crystal; system; method; remark; reaction energy of filling the O vacancy (negative if favourable) (from ½Cl2, charge 0 when empty and +1 when filled, Fermi level at the conduction band minimum) [eV]; reaction energy of filling the O vacancy (negative if favourable) (from ½Cl2, charge +2 when empty and +1 when filled, Fermi level at the conduction band minimum) [eV]
substitutional Cl at the O site in low-density amorphous InGaZnO₄ (ρ = 5.24 g/cm³); O site, first shell in the undefected cell: 2 Zn at 1.99, 2.00 Å + 2 In at 2.05, 2.16 Å; r2SCAN meta-GGA; "a learned potential made the glass; not checked against measurements; one site in one model; includes a lasting rearrangement of the glass"; -2.43; -2.27